Compound  Space group  Functional  Result
tetragonal MgTi₂Ir₃  P4/mmm  r2SCAN meta-GGA  unsigned quadrupole coupling constant (QCC) of Ti 2.73 MHz; highest nuclear quadrupole resonance frequency of titanium 0.585 MHz
monoclinic Mn₂Ga₂Ge  C2/m  r2SCAN meta-GGA  unsigned quadrupole coupling constant (QCC) of Ga 32.9 MHz; highest nuclear quadrupole resonance frequency of gallium 16.5 MHz; main component Vzz of the EFG tensor at Ge 15.7 ×10²¹ V/m²; asymmetry parameter of the electric field gradient at Ge 0.07; unsigned quadrupole coupling constant (QCC) of Ge 74.5 MHz; highest nuclear quadrupole resonance frequency of germanium 12.4 MHz
trigonal LiGeSbSe₃  P3m1  r2SCAN meta-GGA  unsigned quadrupole coupling constant (QCC) of Ge 4.52 MHz; highest nuclear quadrupole resonance frequency of germanium 0.754 MHz; main component Vzz of the EFG tensor at Sb 1.75 ×10²¹ V/m²; asymmetry parameter of the electric field gradient at Sb 0.00; unsigned quadrupole coupling constant (QCC) of Sb 22.9 MHz; highest nuclear quadrupole resonance frequency of antimony 6.87 MHz
orthorhombic SrCoZn  Imma  r2SCAN meta-GGA  unsigned quadrupole coupling constant (QCC) of Co 29.9 MHz; highest nuclear quadrupole resonance frequency of cobalt 5.96 MHz; main component Vzz of the EFG tensor at Zn -6.60 ×10²¹ V/m²; asymmetry parameter of the electric field gradient at Zn 0.33; unsigned quadrupole coupling constant (QCC) of Zn 19.5 MHz; highest nuclear quadrupole resonance frequency of zinc 5.72 MHz
tetragonal Ba₂PdAu₇  P-4m2  r2SCAN meta-GGA  unsigned quadrupole coupling constant (QCC) of Pd 53.5 MHz; highest nuclear quadrupole resonance frequency of palladium 16.1 MHz
Ru2CrAl  P4/mmm  r2SCAN meta-GGA  unsigned quadrupole coupling constant (QCC) of Cr 11.7 MHz; highest nuclear quadrupole resonance frequency of chromium 5.85 MHz; main component Vzz of the EFG tensor at Al 0.33 ×10²¹ V/m²; asymmetry parameter of the electric field gradient at Al 0.00; unsigned quadrupole coupling constant (QCC) of Al 1.16 MHz; highest nuclear quadrupole resonance frequency of aluminum 0.347 MHz
monoclinic CsK₂MnCl₈  P2/m  r2SCAN+U+rVV10  unsigned quadrupole coupling constant (QCC) of K 1.91 MHz; highest nuclear quadrupole resonance frequency of potassium 0.967 MHz; main component Vzz of the EFG tensor at Mn 0.28 ×10²¹ V/m²; asymmetry parameter of the electric field gradient at Mn 0.37; unsigned quadrupole coupling constant (QCC) of Mn 2.23 MHz; highest nuclear quadrupole resonance frequency of manganese 0.651 MHz
orthorhombic YbY₂RhPd₂Pb₃  Amm2  r2SCAN meta-GGA  unsigned quadrupole coupling constant (QCC) of Pd 218 MHz; highest nuclear quadrupole resonance frequency of palladium 65.3 MHz
cubic Co₃InB  Pm-3m  r2SCAN meta-GGA  unsigned quadrupole coupling constant (QCC) of In 23.7 MHz; highest nuclear quadrupole resonance frequency of indium 3.94 MHz; main component Vzz of the EFG tensor at B -0.09 ×10²¹ V/m²; asymmetry parameter of the electric field gradient at B 0.00; unsigned quadrupole coupling constant (QCC) of B 0.087 MHz; highest nuclear quadrupole resonance frequency of boron 0.043 MHz
K2MnBr4Cl2  I4/mmm  r2SCAN+U+rVV10  unsigned quadrupole coupling constant (QCC) of Mn 11.7 MHz; highest nuclear quadrupole resonance frequency of manganese 3.51 MHz; main component Vzz of the EFG tensor at Br 40.7 ×10²¹ V/m²; asymmetry parameter of the electric field gradient at Br 0.04; unsigned quadrupole coupling constant (QCC) of Br 304 MHz; highest nuclear quadrupole resonance frequency of bromine 152 MHz
orthorhombic BaPt₂Ge₂  Cmcm  r2SCAN meta-GGA  unsigned quadrupole coupling constant (QCC) of Ge 44.0 MHz; highest nuclear quadrupole resonance frequency of germanium 7.33 MHz
tetragonal NaLaCd₂O₄  I4/mmm  r2SCAN meta-GGA  unsigned quadrupole coupling constant (QCC) of La 19.4 MHz; highest nuclear quadrupole resonance frequency of lanthanum 4.15 MHz; main component Vzz of the EFG tensor at Cd 0.48 ×10²¹ V/m²; asymmetry parameter of the electric field gradient at Cd 0.00